DFT results

Q: What does r2SCAN give for CeScS3 (space group Pnma)?
A: The pressure coefficient of the band gap dE_g/dP is -18.8 meV/GPa, the calculated derivative of the band gap with respect to ln V is 1.43 eV, the calculated aV (lowest direct gap) is 1.10 eV, the d ln M/d ln V is 0.18 and the modulus of hydrostatic compression is 76.3 GPa.

Task: estimate the r2SCAN result for La2Pd2Ga (space group Immm).
Answer: 5d-projected electron count per La site in the occupied bands 2.1, normalized first moment of the occupied La 5d projected density of states about EF -2.18 eV, 4f-projected electron count per La site in the occupied bands 0.2, normalized first moment of the occupied La 4f projected density of states about EF -1.91 eV, 4d-projected electron count per Pd site in the occupied bands 9.2 and normalized first moment of the occupied Pd 4d projected density of states about EF -3.39 eV